[GGA-PBEsol] Ni at the Σ19 (331)[1-10] symmetric tilt grain boundary in fcc Cu, one solute atom per 1.11 nm² (remark: the same calculation in r2SCAN missed its lab check): segregation energy from a substitutional site in bulk Cu (negative if bound) (most stable site) = -0.04 eV
[GGA-PBEsol] La at the coincidence interface of Cu(111) with bcc Ta(110), solute coverage 1 atom per 0.78 nm², 14:10 coincidence cell, 10.2° rotation, Ta strained 3.1% and -2.7% (remark: not checked against measurements; an idealized interface, with no sites tried inside the Ta): segregation energy from a substitutional site in bulk Cu (negative if bound) (most stable site) = -0.73 eV
[RPBE] interfacial Ga in the Cu(111)/N-TiN(111) coincidence interface (N-terminated TiN), solute coverage 1 atom per 0.66 nm², 4:3 coincidence cell, 30° rotation, TiN strained -2.4% and -2.4% (remark: not checked against measurements; an idealized interface, with no sites tried inside the TiN): segregation energy from a substitutional site in bulk Cu (negative if bound) (most stable site) = 0.01 eV
[r²SCAN] F at the coincidence interface of Cu(111) with Ta-terminated trigonal Ta2N(0001), substituting on the most open Cu site, one solute atom per 0.72 nm², matched at 13:9 surface cells, rotated by 13.9°, Ta2N strained by -1.2% and -1.2% (remark: not checked against measurements; an idealized interface, with no sites tried inside the Ta2N; the solute relaxes over 1 Å off that site): segregation energy from a substitutional site in bulk Cu (negative if bound) = -0.79 eV